First-principles data

| Crystal | Symmetry | System | Method | Remark | Result |
|---|---|---|---|---|---|
| amorphous Si3N4 with NH2 and NH surface densities of 4.3 and 4.3 nm⁻² | - | etch step (*N)2SiF2 + HF(g) + HF(g) → (*N)SiF3 + *NH + HF(g) (HF breaking the Si-N back bond, with a second HF as the proton's relay; once the site has reacted with 1 HF), fourfold-coordinated Si, initially 1.59/1.60 Å from its F neighbors and 1.71/1.73 Å from its N neighbors, 1.71 Å bond dissociates, 1.16 nm² simulation cell | HSE06-D3(BJ)//r²SCAN+rVV10 | r2SCAN+rVV10 missed its lab check on barriers; a higher saddle may lie on the way; its edge-sharing tetrahedra may be unusually reactive; one patch of a glass that a learned potential made; one site of one small amorphous model; the surface is metastable, as it has a lower form | ΔE‡ measured from the separated reactants -0.20 eV; transition-state energy relative to the adsorbed products 1.18 eV |
| PH2(ads) → PH(ads) + H(ads) on Al-terminated Ni2Al3(10-11) | - | - | rev-vdW-DF2 | not checked against measurements | energy of reaction with all species adsorbed separately -0.41 eV |
| bare Mo(110) surface | - | band of the symmetric C-H stretch of CH3 bonded to three Mo (one mode per cell) at the reacting site after the step AlMe3 → AlMe2* + Me*, A_cell = 1.1 nm² | rev-vdW-DF2 | not checked against measurements; the product may have lower forms | surface-normal component of the infrared intensity per cell 0.4 km/mol |
| GaN(10-10) surface with each top-layer Ga capped by one NH2 and each top-layer N by one H | - | band of the N-H stretch of hydrogen-bonded NH2 bonded to Ga (one mode per cell) at the reacting site after the step N-H* + HfCl4 → N-HfCl3* + HCl, A_cell = 1.0 nm² | PBEsol | the product may have lower forms | mean length of the bonds involved in the stretch 1.045 Å |
| ordered Hf0.5Zr0.5O2 | Pc | Fe_Hf center, total magnetization (μB): 4 for q = +2, 5 for q = +1, metastable minimum for q = +1 | HSE06 | the same atoms are lower as another defect; a lower electronic state was found; the host also self-traps holes; such energies were too low in their lab check | optical ionization energy (vertical) for hole detrapping from charge +2 1.91 eV |
| Ru(EtCp)2 adsorbed on fluorinated rutile TiO2(110), with 5.2 terminal F and 5.2 bridging F per nm² | - | coverage 0.87 per nm², intact | HSE06-D3//r²SCAN+rVV10 | not checked against measurements; the program warned about an electronic state; the gap nearly closes, so it's sensitive to the cell and method; depends on the slab's thickness; the surface is metastable, as it has a lower form | adsorption energy E_ads (negative = exothermic) -1.17 eV |
| TiN(111)/Hf0.5Zr0.5O2/TiN(111) heterostructure with an orthorhombic Hf0.5Zr0.5O2 layer | - | Hf atom (bonded to 4 O at 2.00 to 2.17 Å, 1 H at 2.24 Å and 1 Ti at 2.96 Å; bonded to the added H; 2.8 Å into the orthorhombic Hf0.5Zr0.5O2 from the electrode's outer plane that the polarization points away from) at interstitial H (1.8 Å into the orthorhombic Hf0.5Zr0.5O2 from the electrode's outer plane that the polarization points away from) in a stack | r²SCAN ΔSCF | atoms' shifts narrowly missed their lab check; one small model of the interface; the stack's own moments are left out; a final state screened by an electron from the metal, up to 1 eV under the poorly screened one; the oxide's binding energies are probably too high | Hf 4f chemical shift with respect to HfF4 vapour (solid's binding energy from the Fermi level, vapour's from the vacuum level) -8.95 eV |
| reaction CHCHCHCHCHCH* + O* → CHCHCHCHCCH* + OH* on the W(110) surface | - | - | harmonic transition-state theory on optB88-vdW//rev-vdW-DF2 | the same calculation in rev-vdW-DF2 missed its lab check on barriers | common logarithm of the rate constant of the forward reaction in s⁻¹ per site, at 200 °C and unit coverages -3.7; common logarithm of the rate constant of the forward reaction in s⁻¹ per site, at 300 °C and unit coverages -0.8; common logarithm of the rate constant of the forward reaction in s⁻¹ per site, at 400 °C and unit coverages 1.3; log₁₀(k_−1/s⁻¹), reverse step, per site with θ = 1 for each reacting adsorbate, T = 300 °C 2.5 |